Simulation summary

Na₆Cu₉(PO₄)₈ in #2 by r2SCAN -> formation energy from the elements -1.91 eV/atom
Ta₂V₄C₃S₃ in #15 by r2SCAN -> formation energy from the elements -0.86 eV/atom
Cs₂Ba(SeO₃)₂ in #166 by r2SCAN -> formation energy from the elements -1.77 eV/atom
BaSrSb2 in P-62m by r2SCAN+rVV10 -> formation energy from the elements -1.19 eV/atom
Na₂RuTeO₆ in #146 by r2SCAN -> formation energy from the elements -1.46 eV/atom
La₃PdAu₂Hg₂In in #38 by r2SCAN -> formation energy from the elements -0.81 eV/atom
C10H16O4 in P21 by r2SCAN+rVV10 -> formation energy from the elements -0.35 eV/atom
Zr6NbIn5 in Cmmm by r2SCAN -> formation energy from the elements -0.35 eV/atom
potassium yttrium uranium selenide K₂Y₂USe₆ in #12 by r2SCAN+rVV10 -> formation energy from the elements -1.90 eV/atom
intermetallic SrMgZn in #189 by r2SCAN -> formation energy from the elements -0.16 eV/atom
intermetallic Ca₃Ag₄Sn₇ in #12 by r2SCAN -> formation energy from the elements -0.30 eV/atom
rubidium silver uranium telluride Rb₂Ag₂UTe₄ in #12 by r2SCAN+rVV10 -> formation energy from the elements -0.91 eV/atom